HISS gives the silicon–vacancy complex (SiHf–VO) in monoclinic hafnium oxide (O site in a shell of 3 Hf, mean radius 2.08 Å, charge states +2 and +1 with net moments of 0 μB and 1 μB respectively) (remark: one charge is never the lowest (negative U)) a configuration coordinate displacement ΔQ for the +2/+1 transition of 4.90 amu^½ Å and a max. atomic displacement, +2/+1 of 0.41 angstrom.